gaseous NbF5(OMe2), name: (dimethyl ether)pentafluoroniobium / ωB97M-V//ωB97X-D3(BJ) / O(2p) character of the hole left by vertical ionisation: 63 % / H(1s) character of the hole left by vertical ionisation: 21 % / C(2p) character of the hole left by vertical ionisation: 10 % / root-mean-square radius of the orbital emptied on vertical ionisation: 1.5 angstrom